First-principles data

At the DFT-r2SCAN level, tetragonal BaMgSbF (space group #129) shows a calculated band-gap energy of 1.57 eV.
According to DFT-HSE06, monoclinic AgCdInS3 (space group #8) has a calculated band-gap energy of 1.26 eV.
According to DFT-HSE06, monoclinic HgZn2Se3 (space group #9) has a calculated band-gap energy of 1.39 eV.
At the DFT-HSE06 level, orthorhombic CsAsO3 (space group #57) shows a calculated band-gap energy of 5.42 eV.
At the DFT-HSE06 level, tetragonal ZnAl2GeN4 (space group #121) shows a calculated band-gap energy of 4.20 eV.
At the DFT-HSE06 level, Ba(PF6)2 (space group P-4m2) shows a calculated band-gap energy of 10.10 eV.
At the DFT-HSE06 level, trigonal CdPdTeO6 (space group #163) shows a calculated band-gap energy of 3.35 eV.
At the DFT-r2SCAN level, tetragonal La2SiO2 (space group #139) (no spin) shows a calculated band-gap energy of 0.00 eV.